First-principles data

According to r²SCAN, ScPd4Ga (space group C2/m) has a reflectance (450 nm) of 48 %, a reflectance (550 nm) of 52 %, a reflectance (633 nm) of 54 % and a reflectance (650 nm) of 53 %.
At the r²SCAN level, orthorhombic Sr$_2$Ga$_3$Sn (space group Fmmm, orthorhombic) shows a reflectance (450 nm) of 41 %, a reflectance (550 nm) of 53 %, a reflectance (633 nm) of 49 % and a reflectance (650 nm) of 48 %.
At the r²SCAN level, monoclinic Ti$_6$OS$_2$ (space group C2/m, monoclinic) shows a reflectance (450 nm) of 56 %, a reflectance (550 nm) of 57 %, a reflectance (633 nm) of 57 % and a reflectance (650 nm) of 57 %.
At the r²SCAN level, trigonal ZrTi$_2$C$_3$ (space group P$\bar{3}$m1, trigonal) shows a reflectance (450 nm) of 43 %, a reflectance (550 nm) of 45 %, a reflectance (633 nm) of 46 % and a reflectance (650 nm) of 47 %.
At the r²SCAN level, Ca2PdSi (space group Amm2) shows a reflectance (450 nm) of 48 %, a reflectance (550 nm) of 54 %, a reflectance (633 nm) of 56 % and a reflectance (650 nm) of 56 %.
According to r²SCAN, Nb2CoZn3 (space group P63/mmc) has a reflectance (450 nm) of 53 %, a reflectance (550 nm) of 56 %, a reflectance (633 nm) of 55 % and a reflectance (650 nm) of 55 %.
At the r²SCAN level, Y6Ag5Au (space group Cmmm) shows a reflectance (450 nm) of 33 %, a reflectance (550 nm) of 39 %, a reflectance (633 nm) of 52 % and a reflectance (650 nm) of 55 %.
According to r²SCAN, tetragonal AgCu$_2$TiS$_4$ (space group I$\bar{4}$2m, tetragonal) has a reflectance (450 nm) of 39 %, a reflectance (550 nm) of 31 %, a reflectance (633 nm) of 33 % and a reflectance (650 nm) of 33 %.
According to r²SCAN, orthorhombic BaMg$_7$Zn$_5$ (space group Imm2, orthorhombic) has a reflectance (450 nm) of 77 %, a reflectance (550 nm) of 80 %, a reflectance (633 nm) of 79 % and a reflectance (650 nm) of 79 %.
At the r²SCAN level, tetragonal MnFe$_8$ (space group I4/mmm, tetragonal) shows a reflectance (450 nm) of 54 %, a reflectance (550 nm) of 59 %, a reflectance (633 nm) of 60 % and a reflectance (650 nm) of 60 %.
At the r²SCAN level, tetragonal UCr$_2$Si$_2$ (space group I4/mmm, tetragonal) shows a reflectance (450 nm) of 48 %, a reflectance (550 nm) of 51 %, a reflectance (633 nm) of 52 % and a reflectance (650 nm) of 52 %.
According to r²SCAN, orthorhombic CaMg$_6$Ni$_6$ (space group Immm, orthorhombic) has a reflectance (450 nm) of 49 %, a reflectance (550 nm) of 54 %, a reflectance (633 nm) of 62 % and a reflectance (650 nm) of 63 %.
At the r²SCAN level, monoclinic Y$_2$RuSn$_2$ (space group C2/m, monoclinic) shows a reflectance (450 nm) of 41 %, a reflectance (550 nm) of 46 %, a reflectance (633 nm) of 51 % and a reflectance (650 nm) of 50 %.
At the r²SCAN level, orthorhombic CuZn$_2$ (space group Cmcm, orthorhombic) shows a reflectance (450 nm) of 63 %, a reflectance (550 nm) of 52 %, a reflectance (633 nm) of 64 % and a reflectance (650 nm) of 74 %.
At the r²SCAN level, orthorhombic NiPtCuGa (space group Pmmm, orthorhombic) shows a reflectance (450 nm) of 58 %, a reflectance (550 nm) of 61 %, a reflectance (633 nm) of 64 % and a reflectance (650 nm) of 64 %.
At the r²SCAN level, Ca4Ag3Al (space group Pmm2) shows a reflectance (450 nm) of 63 %, a reflectance (550 nm) of 70 %, a reflectance (633 nm) of 68 % and a reflectance (650 nm) of 69 %.
At the r²SCAN level, orthorhombic Sr$_2$Pt$_6$GeP (space group Pmmn, orthorhombic) shows a reflectance (450 nm) of 52 %, a reflectance (550 nm) of 51 %, a reflectance (633 nm) of 48 % and a reflectance (650 nm) of 48 %.
At the r²SCAN level, tetragonal LaNi$_2$P$_4$ (space group I4/mmm, tetragonal) shows a reflectance (450 nm) of 46 %, a reflectance (550 nm) of 47 %, a reflectance (633 nm) of 46 % and a reflectance (650 nm) of 46 %.
According to r²SCAN, cubic TaNi$_2$Zn (space group Fm$\bar{3}$m, cubic) has a reflectance (450 nm) of 49 %, a reflectance (550 nm) of 51 %, a reflectance (633 nm) of 47 % and a reflectance (650 nm) of 45 %.
According to r²SCAN, orthorhombic Y$_2$RhGe$_3$ (space group Pmm2, orthorhombic) has a reflectance (450 nm) of 47 %, a reflectance (550 nm) of 53 %, a reflectance (633 nm) of 53 % and a reflectance (650 nm) of 53 %.
According to r²SCAN, tetragonal TiCoPdZn (space group P4mm, tetragonal) has a reflectance (450 nm) of 50 %, a reflectance (550 nm) of 51 %, a reflectance (633 nm) of 55 % and a reflectance (650 nm) of 54 %.
According to r²SCAN, orthorhombic Ca$_2$Au$_4$Al$_5$ (space group Fmmm, orthorhombic) has a reflectance (450 nm) of 58 %, a reflectance (550 nm) of 61 %, a reflectance (633 nm) of 62 % and a reflectance (650 nm) of 62 %.
According to r²SCAN, tetragonal YPd$_4$Ga$_2$ (space group P4$_2$/mnm, tetragonal) has a reflectance (450 nm) of 54 %, a reflectance (550 nm) of 59 %, a reflectance (633 nm) of 60 % and a reflectance (650 nm) of 60 %.
At the r²SCAN level, cubic NbCr$_4$Al (space group F$\bar{4}$3m, cubic) shows a reflectance (450 nm) of 60 %, a reflectance (550 nm) of 63 %, a reflectance (633 nm) of 65 % and a reflectance (650 nm) of 66 %.